First-principles data

| compound | space group | system | experimental value | theory | remark | result |
|---|---|---|---|---|---|---|
| ZrCu$_2$ | P2$_1$/m | constrained to the ZrGe$_2$ lattice | - | r²SCAN | - | DOS near E$_F$ (about ±0.2 eV) 0.987 states/eV per atom |
| La$_3$Se$_2$SF$_3$ | R32 | - | - | PET-MAD-S 1.6+D3(BJ) (machine-learned potential) | - | stiffness matrix element C44 30.71 GPa; Poisson's ratio (Voigt–Reuss–Hill average) 0.304; polycrystalline P-wave velocity 4.810 km/s; polycrystalline transverse sound velocity 2.551 km/s; θ$_D$ from the mean sound velocity 309.6 K |
| LaNiO2 | P4/mmm | -2% biaxial strain in the (100) plane | - | PBEsol+DMFT | doubtful: the differences between the cells may be largely numerical noise or rounding | mass enhancement m*/m 10.05 |
| Hf$_2$NbNi$_6$Ga$_3$ | Immm | - | - | GGA-PBEsol | - | average bond length from Hf to its 8 closest atoms 2.619 Å |
| In$_5$Ga$_2$P$_5$As$_2$ | R3m | - | - | HSE | - | calculated band gap E$_g$ 0.91 eV |
| GaAs (gallium arsenide) | P4$_2$/mnm | under biaxial strain of +3.6% in the (001) plane | unstrained GaAs (zincblende, F-43m): band gap 1.42 eV (298 K) | GW (G0W0@HSE06) | - | calculated smallest direct gap 1.089 eV |
| ordered Cd$_{0.75}$Zn$_{0.25}$Te | I$\bar{4}$2m | - | - | Stillinger-Weber (force field) | - | mean atomic volume 32.5 Å3/atom |
| Ti$_2$IClBr$_4$ | Pm | - | - | r2SCAN+D3(BJ) | - | calculated smallest direct gap 0.467 eV |